Calculated properties

At the r²SCAN+rVV10 level, the reaction O-GaCl2* + H2O → O-GaCl(OH)* + HCl (co-reactant's ligand exchange; following O-H* + GaCl3 → O-GaCl2* + HCl; the grafted Ga is bonded to one O and one OH of the surface) on α-cristobalite SiO2(101) with 4.9 single silanols per nm² (1.63 nm² cell) shows a highest occupied level of the slab (after the step, with any gaseous product gone, relative to vacuum) of -8.04 eV, a lowest unoccupied level of the slab (after the step, with any gaseous product gone, relative to vacuum) of -1.85 eV and a change in the cell's outward dipole (after the step, with any gaseous product gone, from the surface before the step) of 0.31 e Å.
According to r2SCAN, Pt migration by the interstitial mechanism in Ni3Si (Pm-3m) has a Bader charge of Pt (at the transition state) of -1.43 e, a magnetic moment of Pt (at the transition state) of 0.09 μB, a relaxation volume (at the transition state) of 29.4 Å³, a shortest Pt-Ni distance (at the transition state) of 2.23 Å and a shortest Pt-Si distance (at the transition state) of 2.25 Å.
According to LDA on rescaled PBEsol geometries, the (5 -1 1) surface of Ni (Fm-3m) (unreconstructed, vicinal to (100)) (remark: not checked against measurements) has a surface energy of 2.98 J/m².
At the TASK level, C on O's site near the interface of amorphous HfO2 on amorphous InGaZnO4 (3.7 Å into the amorphous InGaZnO4 from interface 2) (remark: one site in one model; the glass itself may hold the carrier; includes a wider rearrangement of the stack; an unsure charge correction; the same calculation in HSE06 missed its lab check) shows a transition level above valence band of amorphous InGaZnO4 (+6/+4) of 1.83 eV.
At the rev-vdW-DF2//r²SCAN+rVV10 level, the reaction N-H* + AlCl3 → N-AlCl2* + HCl (first ligand exchange) on Si(100)-(2×1), with one NH2 and one H on each dimer, and every NH2 on the same side of the row (1.18 nm² cell) (remark: not checked against measurements) shows an adsorption energy before reaction (negative if bound) of -2.00 eV, a reaction energy (from the separated reactants to the separated products) of -0.74 eV, a reaction energy (from the separated reactants to the separated products, at the best site found) of -0.79 eV, a reaction energy (from the separated reactants to the adsorbed products, before desorption) of -1.11 eV and a desorption energy of the gaseous product of 0.37 eV.
At the HSE06 ΔSCF on r²SCAN geometries level, a Ga atom (neighbours O at 1.78, 1.85, 1.86 and 2.10 Å; nearest metal Zn at 2.91 Å; 2.61 Å from the defect) at an O vacancy (charge +2; the missing O was bonded to 1 In, 1 Ga and 1 Zn; nearest metals In at 2.1 Å, Zn at 2.3 Å, Ga at 2.6 Å, Ga at 3.7 Å and Ga at 3.9 Å) in amorphous InGaZnO_x (In/Ga/Zn molar ratio 1/2/1) (remark: not checked against measurements; a learned potential made the glass; without the cell's charged background, about 0.2 eV higher per unit of positive charge) shows a core-level Ga 2p binding-energy shift (relative to its element's mean in the defect-free film) of 0.45 eV.
According to HSE06, vanadium replacing silicon complexed with a silicon monovacancy in 4H-SiC (P63mc) (4H polytype, charge -1, spin 1, on the hexagonal site of Si and the quasi-cubic site of Si, about Cs symmetry, nucleus: Si with 4 C at 1.83 to 1.90 Å, 3.7 Å from the atom with the most spin, mean of 2 alike) has a net spin on the atom (in its Voronoi cell) of 0.002 electrons, a net s spin on the atom (in its PAW sphere) of -0.003 electrons, a net p spin on the atom (in its PAW sphere) of -0.006 electrons and a net d spin on the atom (in its PAW sphere) of 0.007 electrons.
At the r²SCAN molecular dynamics level, the recoil ejection of Al from the surface of O/Al(111) at a coverage of 3.6 atoms/nm² (out-of-plane outward kick to Al, recoil energy 6.779 eV, surface bonds 6 Al-Al and 2 Al-O, 0.61 Å below the highest atom, 0.83 nm² cell, T 0 K, one MD run) shows a magnetic moment within the Al's atomic spheres (at 7.82 fs) of 0.00 μB, a magnetic moment within the Al's atomic spheres (at 15.87 fs) of 0.00 μB, a magnetic moment within the Al's atomic spheres (at 22.83 fs) of 0.00 μB, a magnetic moment within the Al's atomic spheres (at 31.91 fs) of 0.00 μB, a magnetic moment within the Al's atomic spheres (at 42.25 fs) of 0.00 μB and a magnetic moment within the Al's atomic spheres (at 52.24 fs) of 0.00 μB.
According to HSE06 on r²SCAN geometries, a Ga atom (with a share of the trapped electrons; neighbours O at 1.85, 1.97 and 2.00 Å; nearest metal Zn at 2.40 Å; 1.68 Å from the defect) at an O vacancy (charge 0; the missing O was bonded to 2 Ga and 1 Zn; nearest metals Zn at 1.4 Å, Ga at 1.7 Å, Ga at 3.0 Å, Ga at 3.1 Å and Ga at 3.4 Å) in amorphous gallium zinc oxide with an atomic Ga:Zn ratio of 1:1 (remark: such values missed their lab check; a learned potential made the glass) has a quadrupole coupling C_Q of ⁷¹Ga of -31.2 MHz and a field-gradient asymmetry η of 0.45.
According to r²SCAN+rVV10, one Ar atom in amorphous GeO2 (at one cell's lowest site, centred 3.15 Å from the nearest atom of the undisturbed glass, closest contact Ar to O 3.17 Å) (remark: not checked against measurements; a learned potential made the glass) has a solution energy (from the free gas, negative if bound) of -0.24 eV and a zero-point correction to the solution energy of 0.01 eV.
At the TASK on r²SCAN geometries level, 3C-SiC (F-43m) with Pb on 6.25% of the Si sites (3.0×10²¹ cm⁻³) (periodic array of neutral dopants, at the undoped r2SCAN lattice, no spin-orbit coupling) (remark: not checked against measurements) shows a number of free carriers per dopant in the host's bands of 0.00.
At the r²SCAN+rVV10 level, a gain peak (mostly the C-H stretch of CH3 bonded to N; the higher in wavenumber of 2 such) in the infrared difference spectrum (after less before, reacting groups only, field normal to the surface, 20 cm-1 line width) of the step SiMe3(NMe2) → SiMe3* + NMe2* on clean Rh(111) surface (1.0 nm² surface cell) (remark: such values missed their lab check in r2SCAN+rVV10; the product may have lower forms) shows a harmonic wavenumber of 2991 cm-1.
According to ωB97X-D3(BJ), the product complex of the gas-phase protolysis Al(CH3CH(CH3)O)(CH3)2 + CH3OH → Al(CH3O)(CH3)2 + CH3CH(CH3)OH (singlet) has an entropy at 298 K and 1 bar relative to the separated reactants of -173.9 J/(mol K) and a total Hirshfeld charge on the first reactant's atoms of 0.10 e.
At the r2SCAN level, a Ga atom (bonded to 4 O and 1 H; to 5 O without the defect; 1.74 Å from the defect) at an O vacancy holding two H (charge 0; as two H on metals; the missing O was bonded to 3 Ga; nearest metals Ga at 1.7 Å, Ga at 1.9 Å, Ga at 2.1 Å, Zn at 2.9 Å and Ga at 3.0 Å) in amorphous Ga-Zn oxide (Ga:Zn = 5:1) (remark: such values missed their lab check; a learned potential made the glass; the sign means little, as η is near 1) shows a quadrupole coupling C_Q of ⁷¹Ga of 20.8 MHz and a field-gradient asymmetry η of 0.93.
At the r²SCAN+rVV10 level, a free-standing (101) slab of tetragonal (P42/nmc) ZrO2 with 6 cation layers (indexed on a 3.6 × 3.6 × 5.2 Å cell, with 2 H2O taken up on each face, doped with 1 Sr for Zr and 1 O vacancy per 45 Å² cell, dopants in the outermost cation layer) (remark: not checked against measurements) shows a mean change on doping in the bond vectors of cation layer 1 (counted from the face near the dopants) of 0.41 Å, a mean change on doping in the bond vectors of cation layer 2 (counted from the face near the dopants) of 0.11 Å, a mean change on doping in the bond vectors of cation layer 3 (counted from the face near the dopants) of 0.04 Å, a mean change on doping in the bond vectors of cation layer 4 (counted from the face near the dopants) of 0.01 Å, a mean change on doping in the bond vectors of cation layer 5 (counted from the face near the dopants) of 0.01 Å and a mean change on doping in the bond vectors of cation layer 6 (counted from the face near the dopants) of 0.00 Å.
According to r²SCAN-D4//ωB97X-D3(BJ), the gas-phase dissociative electron attachment e⁻ + Y(NH2)(NMe2)2 → Y(NMe2)2⁻ + NH2 (remark: not checked against measurements) has a thermochemical threshold energy at 0 K of 3.35 eV.